Calculated properties

We ran r2SCAN+rVV10 on As1 Ga8 La16 N23 (P2) and found that its formation energy is -1.28 eV per atom.
When N6 Si2 Ti3 (R3̄m) (spin-unpolarized) is calculated with r2SCAN meta-GGA, the formation energy is -1.54 eV per atom.